First-principles data

r2SCAN meta-GGA predicts that an In atom (bonded to 5 O; 2.65 Å from the defect) at an O vacancy (charge 0; the missing O was bonded to 3 In and 1 Zn; nearest metals In at 2.0 Å, In at 2.1 Å, Zn at 2.5 Å, In at 2.7 Å and Zn at 2.9 Å) in a-InGaZnO (In:Ga:Zn = 3:1:1) (remark: such values missed their lab check, which had only other elements; a learned potential made the glass; it may ionize in a larger cell) has an indium-115 quadrupolar coupling C_Q of -287 MHz and a ηQ of 0.09. r2SCAN with semicore states predicts that an In atom (bonded to 6 O at 2.13 to 2.32 Å) in indium gallium oxide (amorphous, 2 In per 1 Ga) (undefected host, quenched structure no. 7) (remark: such values missed their lab check, which had only other elements; a learned potential made the glass) has an indium-115 quadrupolar coupling C_Q of -211 MHz. LAK on r2SCAN geometries predicts that an In atom (bonded to 6 O; to 5 O without the defect; 2.70 Å from the defect) at interstitial H (charge -1; as a hydroxyl; nearest metals Zn at 2.6 Å, Zn at 2.7 Å, In at 2.7 Å, Ga at 3.0 Å and Zn at 3.2 Å) in a-InGaZnO (In:Ga:Zn = 2:1:2) (remark: such values missed their lab check, which had only other elements; a learned potential made the glass; it may ionize in a larger cell; metals trap two of the electrons, and in HSE06 such forms are almost never as stable as charge +1; includes a lasting rearrangement of the glass) has an indium-115 quadrupolar coupling C_Q of -235 MHz. HSE06 on r2SCAN geometries predicts that an In atom (bonded to 5 O; 3.47 Å from the defect) at interstitial H (charge +1; as a hydroxyl; nearest metals Ga at 2.2 Å, Ga at 2.4 Å, Zn at 2.5 Å, In at 3.0 Å and In at 3.0 Å) in a-InGaZnO (In:Ga:Zn = 3:2:1) (remark: such values missed their lab check, which had only other elements; a learned potential made the glass; the sign means little, as η is near 1) has an indium-115 quadrupolar coupling C_Q of 200 MHz. HSE06 on r2SCAN geometries predicts that an In atom (bonded to 5 O; to 6 O without the defect; 2.41 Å from the defect) at an O vacancy holding one H (charge -1; as H on metal; the missing O was bonded to 3 In and 1 Ga; nearest metals Ga at 1.5 Å, In at 2.4 Å, In at 2.4 Å, In at 2.5 Å and Ga at 3.6 Å) in indium gallium oxide (amorphous, 1 In per 1 Ga) (remark: such values missed their lab check, which had only other elements; a learned potential made the glass; it may ionize in a larger cell; metals trap two of the electrons, and in HSE06 such forms are almost never as stable as charge +1) has an indium-115 quadrupolar coupling C_Q of 229 MHz. LAK on r2SCAN geometries gives an In atom (bonded to 6 O at 2.07 to 2.64 Å) in a-InGaZnO (In:Ga:Zn = 5:1:3) (undefected host, quenched structure no. 6) (remark: such values missed their lab check, which had only other elements; a learned potential made the glass) an indium-115 quadrupolar coupling C_Q of 234 MHz. LAK on r2SCAN geometries gives an In atom (bonded to 6 O at 2.12 to 2.34 Å) in amorphous In-Ga-Zn oxide (In:Ga:Zn = 1:4:1) (defect-free, quenched sample 3) (remark: such values missed their lab check, which had only other elements; a learned potential made the glass) an indium-115 quadrupolar coupling C_Q of 175 MHz. r2SCAN meta-GGA predicts that an In atom (bonded to 6 O; 3.84 Å from the defect) at interstitial H (charge +1; as a hydroxyl; nearest metals Ga at 2.4 Å, Zn at 2.5 Å, Ga at 3.2 Å, Ga at 3.3 Å and In at 3.4 Å) in a-InGaZnO₄ cooled at a rate of 270 × 10¹² K/s (remark: such values missed their lab check, which had only other elements; a learned potential made the glass) has an indium-115 quadrupolar coupling C_Q of -179 MHz and a ηQ of 0.16. r2SCAN with semicore states gives an In atom (bonded to 5 O at 2.06 to 2.23 Å) in am-In₂O₃ (undefected host, quenched structure no. 5) (remark: such values missed their lab check, which had only other elements; a learned potential made the glass) an indium-115 quadrupolar coupling C_Q of -277 MHz. r2SCAN with semicore states gives an In atom (bonded to 6 O at 2.11 to 2.29 Å) in amorphous In-Zn oxide (In:Zn = 5:1) (defect-free, quenched sample 6) (remark: such values missed their lab check, which had only other elements; a learned potential made the glass) an indium-115 quadrupolar coupling C_Q of -196 MHz. LAK on r2SCAN geometries gives an In atom (neighbours O at 2.03, 2.04, 2.05 and 2.10 Å; nearest metal Ga at 3.14 Å; 2.17 Å from the defect) at an O vacancy (charge +2; the missing O was bonded to 3 In; nearest metals In at 2.2 Å, In at 2.3 Å, In at 2.4 Å, Ga at 3.6 Å and Ga at 3.8 Å) in indium gallium oxide (amorphous, 3 In per 1 Ga) (remark: such values missed their lab check, which had only other elements; a learned potential made the glass; includes a lasting rearrangement of the glass) an indium-115 quadrupolar coupling C_Q of 179 MHz and a ηQ of 0.79. LAK on r2SCAN geometries predicts that an In atom (bonded to 5 O; 2.33 Å from the defect) at an O vacancy (charge +2; the missing O was bonded to 2 In and 1 Zn; nearest metals Zn at 2.3 Å, In at 2.3 Å, In at 2.8 Å, In at 3.1 Å and In at 3.2 Å) in a-InGaZnO (In:Ga:Zn = 2:1:3) (remark: such values missed their lab check, which had only other elements; a learned potential made the glass; the sign means little, as η is near 1) has an indium-115 quadrupolar coupling C_Q of -193 MHz. LAK on r2SCAN geometries gives an In atom (bonded to 5 O at 2.06 to 2.14 Å) in indium zinc oxide (amorphous, 2 In per 1 Zn) (undefected host, quenched structure no. 3) (remark: such values missed their lab check, which had only other elements; a learned potential made the glass) an indium-115 quadrupolar coupling C_Q of 169 MHz. LAK on r2SCAN geometries predicts that an In atom (bonded to 6 O; 3.82 Å from the defect) at interstitial H (charge -1; as a hydroxyl; nearest metals Zn at 2.4 Å, Ga at 2.6 Å, In at 2.7 Å, In at 2.8 Å and Ga at 3.0 Å) in a-InGaZnO (In:Ga:Zn = 2:3:1) (remark: such values missed their lab check, which had only other elements; a learned potential made the glass; it may ionize in a larger cell; metals trap two of the electrons, and in HSE06 such forms are almost never as stable as charge +1) has an indium-115 quadrupolar coupling C_Q of -82 MHz. HSE06 on r2SCAN geometries gives an In atom (bonded to 5 O; 2.85 Å from the defect) at interstitial H (charge -1; as H on metal; nearest metals Zn at 1.8 Å, In at 1.9 Å, In at 2.9 Å, In at 3.3 Å and In at 3.4 Å) in amorphous In-Ga-Zn oxide (In:Ga:Zn = 10:1:1) (remark: such values missed their lab check, which had only other elements; a learned potential made the glass; the structure isn't a minimum in HSE06; usually not the lowest form at this charge) an indium-115 quadrupolar coupling C_Q of -179 MHz. HSE06 on r2SCAN geometries predicts that an In atom (bonded to 5 O; 3.68 Å from the defect) at an O vacancy holding one H (charge +1; as H on metal; the missing O was bonded to 3 Zn; nearest metals Zn at 1.7 Å, Zn at 1.8 Å, Zn at 2.7 Å, Zn at 2.9 Å and Zn at 3.2 Å) in indium zinc oxide (amorphous, 1 In per 2 Zn) (remark: such values missed their lab check, which had only other elements; a learned potential made the glass) has an indium-115 quadrupolar coupling C_Q of 304 MHz. r2SCAN meta-GGA predicts that an In atom (bonded to 6 O; 3.97 Å from the defect) at interstitial H (charge -1; as H on metal; nearest metals In at 1.8 Å, Zn at 2.6 Å, In at 3.1 Å, Zn at 3.1 Å and Zn at 3.1 Å) in indium zinc oxide (amorphous, 1 In per 1 Zn) (remark: such values missed their lab check, which had only other elements; a learned potential made the glass; usually not the lowest form at this charge; the sign means little, as η is near 1) has an indium-115 quadrupolar coupling C_Q of -71 MHz and a ηQ of 0.94. r2SCAN meta-GGA predicts that an In atom (bonded to 5 O and 1 H; to 6 O without the defect; 1.88 Å from the defect) at an O vacancy holding two H (charge 0; as two H on metals; the missing O was bonded to 1 In and 2 Zn; nearest metals Zn at 2.0 Å, In at 2.0 Å, Zn at 2.3 Å, In at 3.2 Å and Ga at 3.5 Å) in a-InGaZnO (In:Ga:Zn = 3:1:2) (remark: such values missed their lab check, which had only other elements; a learned potential made the glass) has an indium-115 quadrupolar coupling C_Q of -205 MHz and a ηQ of 0.26. HSE06 on r2SCAN geometries gives an In atom (bonded to 5 O; to 6 O without the defect; 3.91 Å from the defect) at interstitial H (charge -1; as a hydroxyl; nearest metals Zn at 2.3 Å, Zn at 2.4 Å, Zn at 2.5 Å, In at 2.5 Å and Zn at 2.8 Å) in a-InGaZnO (In:Ga:Zn = 5:1:6) (remark: such values missed their lab check, which had only other elements; a learned potential made the glass; it may ionize in a larger cell; metals trap two of the electrons, and in HSE06 such forms are almost never as stable as charge +1; the sign means little, as η is near 1) an indium-115 quadrupolar coupling C_Q of 161 MHz. r2SCAN with semicore states predicts that an In atom (bonded to 6 O at 2.13 to 2.53 Å) in amorphous In-Ga-Zn oxide (In:Ga:Zn = 4:1:1) (defect-free, quenched sample 7) (remark: such values missed their lab check, which had only other elements; a learned potential made the glass) has an indium-115 quadrupolar coupling C_Q of 186 MHz. LAK on r2SCAN geometries gives an In atom (bonded to 5 O; 2.58 Å from the defect) at interstitial H (charge +1; as a hydroxyl; nearest metals Ga at 2.5 Å, In at 2.6 Å, Ga at 2.6 Å, In at 2.7 Å and In at 2.9 Å) in indium gallium oxide (amorphous, 1 In per 2 Ga) (remark: such values missed their lab check, which had only other elements; a learned potential made the glass) an indium-115 quadrupolar coupling C_Q of 218 MHz. LAK on r2SCAN geometries gives an In atom (bonded to 6 O; 3.68 Å from the defect) at interstitial H (charge -1; as a hydroxyl; nearest metals Zn at 2.5 Å, In at 2.5 Å, Zn at 2.6 Å, In at 2.7 Å and Zn at 2.7 Å) in amorphous In-Zn oxide (In:Zn = 1:3) (remark: such values missed their lab check, which had only other elements; a learned potential made the glass; it may ionize in a larger cell; metals trap two of the electrons, and in HSE06 such forms are almost never as stable as charge +1) an indium-115 quadrupolar coupling C_Q of 130 MHz.